First-principles data

When a Sn-on-Mo substitution (site 2 of 3) in W3Mo3Cr2N8 (space group P3m1) (11.1% Sn substitution) is calculated with PBEsol (remark: doubtful), the density of states within about 0.4 eV of the Fermi level is 0.440 states/eV per atom, the net spin moment of the cell is 0.002 μB and the largest spin moment on one atom is 1.384 μB.